Simulation summary

Within DFT-PBE, a neutral vacant nitrogen site in ε-Ti₂N in P4₂/mnm, No. 136 (cell size N_atoms = 24) is found to have an average outward relaxation of the first-neighbor shell around the defect of 0.030 Å and a maximum host-atom displacement of 0.064 Å.
A neutral vacant titanium site (next to 6 Al, 4 Ga and 2 Ti) in TiGaAl in I4₁md, No. 109 (cell size N_atoms = 24) was studied in DFT-PBEsol, where its average outward relaxation of the first-neighbor shell around the defect equals -0.033 Å and its maximum host-atom displacement equals 0.094 Å.
A neutral Si vacancy (site 2 of 2) in GeSi3O8 in P-4 (24-atom cell) was studied in DFT-PBEsol, where its average outward relaxation of the first-neighbor shell around the defect equals 0.085 Å and its maximum host-atom displacement equals 0.201 Å.
Within DFT (LDA), a neutral vacant magnesium site (site 2 of 2) in Mg₃Zn₂O₅ in C2/m, No. 12 (cell size N_atoms = 30) is found to have an average outward relaxation of the first-neighbor shell around the defect of 0.150 Å and a maximum host-atom displacement of 0.185 Å.
Neutral nitrogen on the carbon site in HfMoCN in P3m1, No. 156 (cell size N_atoms = 36) was studied in DFT-r2SCAN, where its average outward relaxation of the first-neighbor shell around the defect equals 0.002 Å and its maximum host-atom displacement equals 0.020 Å.
Neutral zinc on the iridium site in gamma-brass Ir₂Zn₁₁ (cell size N_atoms = 26) was studied in DFT-PBEsol, where its average outward relaxation of the first-neighbor shell around the defect equals 0.016 Å and its maximum host-atom displacement equals 0.105 Å.
Within PBE+D3(BJ), a neutral vacant tellurium site (next to 3 Sn) in CdSnGe₂Te₂ in R3m, No. 160 (cell size N_atoms = 24) is found to have an average outward relaxation of the first-neighbor shell around the defect of -0.461 Å and a maximum host-atom displacement of 0.497 Å.
Within DFT-PBE, a neutral vacant barium site in Ba₂PbTiO₆ in Cm, No. 8 (cell size N_atoms = 30) is found to have an average outward relaxation of the first-neighbor shell around the defect of 0.119 Å and a maximum host-atom displacement of 0.204 Å.
Within DFT-PBEsol, a neutral Ti vacancy in Hf2TiCN2 in P-3m1 (24-atom cell) is found to have an average outward relaxation of the first-neighbor shell around the defect of 0.099 Å and a maximum host-atom displacement of 0.100 Å.
A neutral Ge-on-Si antisite (6-fold site) in Ge3Si3N8 in R-3m (28-atom cell) was studied in DFT-PBEsol, where its average outward relaxation of the first-neighbor shell around the defect equals 0.063 Å and its maximum host-atom displacement equals 0.067 Å.
A neutral vacant selenium site (site 1 of 3) in Ga₄Se₃S in P3m1, No. 156 (cell size N_atoms = 32) was studied in PBE+D3(BJ), where its average outward relaxation of the first-neighbor shell around the defect equals -0.215 Å and its maximum host-atom displacement equals 0.221 Å.
Within DFT-PBEsol, a neutral vacant fluorine site (next to 1 Ca, 6 F and 3 Pb) in CaPbF₄ in R3̄m, No. 166 (-1% equibiaxial strain in (0001) ∥ cubic {111}, supercell size: 24 atoms) is found to have an average outward relaxation of the first-neighbor shell around the defect of -0.021 Å and a maximum host-atom displacement of 0.234 Å.
Within DFT-PBEsol, a neutral vacant titanium site (next to 3 C and 3 N) in Ti₂CN in P3̄m1, No. 164 (cell size N_atoms = 48) is found to have an average outward relaxation of the first-neighbor shell around the defect of 0.064 Å and a maximum host-atom displacement of 0.102 Å.
Within DFT-PBEsol, a neutral vacant sodium site (12-fold site) in Na₂Be₃S₄ in P6̄m2, No. 187 (cell size N_atoms = 27) is found to have an average outward relaxation of the first-neighbor shell around the defect of -0.018 Å and a maximum host-atom displacement of 0.087 Å.
A neutral In vacancy in AlInO3 in R3c (40-atom cell) was studied in DFT-r2SCAN, where its average outward relaxation of the first-neighbor shell around the defect equals 0.127 Å and its maximum host-atom displacement equals 0.191 Å.
Within DFT-PBEsol, neutral silicon on the germanium site (site 3 of 3) in Ge₃SiO₈ in P2, No. 3 (cell size N_atoms = 24) is found to have an average outward relaxation of the first-neighbor shell around the defect of -0.071 Å and a maximum host-atom displacement of 0.084 Å.
A neutral Zr vacancy in CaZrO3 in P3m1 (under +2% of biaxial strain in the (0001) plane (on the ordered crystal's own axes), 30-atom cell) was studied in DFT (LDA), where its average outward relaxation of the first-neighbor shell around the defect equals -0.291 Å and its maximum host-atom displacement equals 1.020 Å.
A neutral vacant oxygen site (next to 3 Al) in In₂GaAlO₆ in P6̄m2, No. 187 (cell size N_atoms = 30) was studied in DFT-PBEsol, where its average outward relaxation of the first-neighbor shell around the defect equals 0.025 Å and its maximum host-atom displacement equals 0.036 Å.
Within PBE+D3(BJ), a neutral vacant sulfur site (site 1 of 6) in HfNbSnS₆ in P3m1, No. 156 (cell size N_atoms = 36) is found to have an average outward relaxation of the first-neighbor shell around the defect of -0.040 Å and a maximum host-atom displacement of 0.711 Å.
Neutral chromium on the manganese site in MnCr₂S₄ in I4₁/amd, No. 141 (cell size N_atoms = 28) was studied in DFT (LDA), where its average outward relaxation of the first-neighbor shell around the defect equals -0.007 Å and its maximum host-atom displacement equals 0.032 Å.
Within PBE+D3(BJ), a neutral vacant titanium site in beta-TiCl₃ in P6₃/mcm, No. 193 (cell size N_atoms = 24) is found to have an average outward relaxation of the first-neighbor shell around the defect of 0.046 Å and a maximum host-atom displacement of 0.361 Å.
Neutral chromium on the nickel site in Ti₄CrFe₂Ni in R3m, No. 160 (cell size N_atoms = 32) was studied in DFT-PBE, where its average outward relaxation of the first-neighbor shell around the defect equals -0.001 Å and its maximum host-atom displacement equals 0.012 Å.
Within PBE+D3(BJ), neutral sulfur on the tungsten site (site 2 of 2) in TaW₂MoS₈ in P3m1, No. 156 (cell size N_atoms = 36) is found to have an average outward relaxation of the first-neighbor shell around the defect of 0.054 Å and a maximum host-atom displacement of 0.103 Å.
Within DFT-PBEsol, neutral phosphorus on the antimony site in Ga₃PAsSb in Imm2, No. 44 (cell size N_atoms = 30) is found to have an average outward relaxation of the first-neighbor shell around the defect of -0.200 Å and a maximum host-atom displacement of 0.210 Å.
A neutral Se-on-Pd antisite in PtPdTe2Se2 in Pm (24-atom cell) was studied in DFT-PBEsol, where its average outward relaxation of the first-neighbor shell around the defect equals 0.172 Å and its maximum host-atom displacement equals 0.285 Å.
Within DFT-r2SCAN, a neutral vacant germanium site in RuGeS in Pmn2₁, No. 31 (cell size N_atoms = 24) is found to have an average outward relaxation of the first-neighbor shell around the defect of 0.058 Å and a maximum host-atom displacement of 0.129 Å.
A neutral vacant silicon site (next to 6 Co, 1 Ir and 6 Si) in IrCo₃Si₄ in R3, No. 146 (cell size N_atoms = 32) was studied in DFT-PBEsol, where its average outward relaxation of the first-neighbor shell around the defect equals -0.012 Å and its maximum host-atom displacement equals 0.110 Å.
A neutral Al-on-Ni antisite in NiAg2Al3 in P4/mmm (24-atom cell) was studied in DFT-PBE, where its average outward relaxation of the first-neighbor shell around the defect equals 0.112 Å and its maximum host-atom displacement equals 0.114 Å.
Within DFT-PBE, a neutral Ga vacancy (next to 3 Bi and 1 Sb) in Ga2SbBi in R3m (28-atom cell) is found to have an average outward relaxation of the first-neighbor shell around the defect of -0.387 Å and a maximum host-atom displacement of 0.434 Å.
Within DFT-PBEsol, a neutral Ni vacancy in L10 NiFe in P4/mmm (32-atom cell) is found to have an average outward relaxation of the first-neighbor shell around the defect of -0.022 Å and a maximum host-atom displacement of 0.035 Å.
A neutral N vacancy (site 4 of 4) in WMoN2 in P3m1 (32-atom cell) was studied in DFT-PBE, where its average outward relaxation of the first-neighbor shell around the defect equals -0.021 Å and its maximum host-atom displacement equals 0.035 Å.
A neutral Ge-on-S antisite in Ge3SSeTe in P3m1 (24-atom cell) was studied in DFT-PBEsol, where its average outward relaxation of the first-neighbor shell around the defect equals -0.040 Å and its maximum host-atom displacement equals 0.085 Å.